Calculated properties

crystal & space group & functional & remark & highest Γ-point phonon frequency [cm-1] \\
\hline
cubic Li2CdSi & Fm-3m & PBEsol & without LO-TO splitting & 363 \\
rhombohedral Al6Pb5 & R-3c & PBEsol & without LO-TO splitting & 287 \\
monoclinic C4H9Cl2F3O3PSSb & P2_1/c & rVV10 & without LO-TO splitting & 3093 \\
triclinic CuAgCdGeSe2Te2 & P1 & PET-MAD-S 1.6 (machine-learned potential) & without LO-TO splitting & 238 \\